Computed values

At the r²SCAN level, B_Si at a 30° Si-core Shockley partial on the (0001) basal plane of silicon carbide (space group P6_3mc) (4H polytype, Burgers vector 1/3⟨1-100⟩, line along ⟨11-20⟩, glide plane (0001), core structure: glide set, with its core atoms paired along the line, one defect per 12.3 Å of line) (remark: this method missed its lab check in Si) shows a defect–dislocation interaction energy, attraction counted as positive, Fermi energy 0.44 eV above the valence band edge of 2.78 eV and a defect–dislocation interaction energy, attraction counted as positive, Fermi energy 2.44 eV above the valence band edge of 0.72 eV.
According to dielectric-dependent r²SCAN hybrid on r²SCAN geometries, substitutional B on the Si site at a perfect 60° dislocation in silicon (space group Fd-3m) (Burgers vector 1/2⟨110⟩, line along ⟨110⟩, glide plane (111), core structure: glide set, with a 5/7 ring and its core atoms paired along the line, one defect per 15.4 Å of line) (remark: the same calculation in r2SCAN missed its lab check) has an E_b to the dislocation (q = -1, E_b > 0 attractive) of 0.57 eV.